TiCp(NMe2)3 adsorbed on bare C54-TiSi2(001), molecular adsorbate, areal density 0.64 nm⁻²; rev-vdW-DF2 (remark: partly dissociated, with a bond stretched by over 18%; the thin slab distorts; the surface is metastable, as it has a lower form; at best metastable, as a reacted form is lower in r2SCAN+rVV10; a bond of the surface opens); shortest N_ads–Ti_surf bond distance 2.24 Å